Calculated properties

Q: What does LDA give for Pb2CuO2F2 (I4/mmm)?
A: The volume per atom is 14.0 Å3/atom.

Q: What does GGA-PBEsol give for InKSi (P-6m2) (remark: without LO-TO splitting)?
A: The highest optical phonon frequency at Γ is 321 cm-1.

Task: estimate the GGA-PBEsol result for δ-AuSn (-0.5% strain applied along the [11-20] axis) (remark: doubtful: the k-mesh, or the interpolation on it, may be too coarse; without LO-TO splitting).
Answer: highest optical phonon frequency at Γ 162 cm-1

Q: What does r²SCAN give for FNTh (R-3m) ((0001) in-plane biaxial strain of +1.5%)?
A: The volume per atom is 16.0 Å3/atom.

Task: estimate the r²SCAN result for Ruddlesden–Popper Sr3Ti2O7 (I4/mmm) (-0.8% biaxial strain in the (001) plane).
Answer: strain along the (001) plane normal 0.546 %

Task: estimate the HSE result for F6HfV (Fm-3m) (keeping the HfNbF6 lattice).
Answer: net spin moment 0.38 μ_B/atom

Q: What does HSE give for PdSn2 (Fm-3m) (remark: without LO-TO splitting)?
A: The highest optical phonon frequency at Γ is 141 cm-1.

Task: estimate the GW (G0W0 from HSE06) result for AsB2P (I-42d).
Answer: calculated band-gap energy 2.13 eV

Q: What does r²SCAN give for In2O3 (P-421c)?
A: The maximum zone-centre vibrational frequency of the computational cell is 679.5 cm-1.

Task: estimate the r²SCAN result for Ag6BaMg4Sr (P6/mmm) ((10-10) in-plane biaxial strain of +3%) (remark: doubtful).
Answer: E_strain 11.87 meV atom⁻¹

Task: estimate the HSE result for B2Al4P5As (P3m1) (-0.75% biaxial strain in the (0001) plane).
Answer: lowest ω_opt(Γ) (< 0 if imaginary) 61.37 cm-1

Task: estimate the PBEsol+SOC result for CoRu3 (C2/m).
Answer: D(E) averaged from about 0.2 eV below to about 0.2 eV above E_F 1.161 states/eV per atom

Task: estimate the GGA-PBEsol result for BaITe (Immm).
Answer: lowest ω_opt(Γ) (< 0 if imaginary) 25.54 cm-1

Task: estimate the HSE result for CuRu4Ta3 (Pmmm).
Answer: D(E) averaged from about 0.2 eV below to about 0.2 eV above E_F 0.098 states/eV per atom, Hill shear modulus 113.8 GPa, VRH Young's modulus 298.6 GPa, Poisson's ratio (Hill) 0.311, isotropic aggregate V_P 5.443 km s⁻¹ and polycrystalline shear wave velocity 2.849 km s⁻¹

Q: What does vdW-DF2 give for F4H2KTl (I422)?
A: The lowest ω_opt(Γ) (< 0 if imaginary) is 73.19 cm-1.

Q: What does PET-OMat-S (machine-learned potential) give for AsClSr2 (R-3m) (remark: without LO-TO splitting)?
A: The highest optical phonon frequency at Γ is 159 cm-1.